First-principles data

We ran r2SCAN+rVV10 on a metal–ferroelectric–metal stack (P4mm PbTiO3 (001) film, VN (001) electrodes, short-circuited) (16 cation planes, TiO2-terminated bottom and PbO-terminated top, rock-salt VN electrodes strained to the film, abrupt single-domain model) (remark: not checked against measurements; the electrode is strained by up to 5.3%; carriers spilled into the film in r2SCAN+rVV10, so barriers and fields reflect a pinned band edge, not the interface) and found that its top-electrode voltage at which both polarization states are equally stable (to first order) is -0.15 V.